r²SCAN+U with independent particles and r²SCAN+U's gap run on Ca2FeOsO6 (R32) finished: spread of the onset of absorption between polarisations = 0.01 eV, electronic permittivity by independent particles = 7.32, absorption coefficient at 589 nm = 27.22 per μm, limiting solar efficiency of a film 50 nm thick = 21.9 %